Simulation summary

ordered Si1.5Ge0.5N2O [P1, no. 1] by r²SCAN => E_f -1.5 eV per atom
PbCdSn2Te4 [Pmmm, no. 47] by PET-MAD-S 1.6 (machine-learned potential) => E_f -0.4 eV per atom
Al3Ga2N4P [Imm2] by HSE => E_f -0.9 eV per atom
CsCdGaCl6 [P312, no. 149] by PBEsol+D3(BJ) => E_f -1.5 eV per atom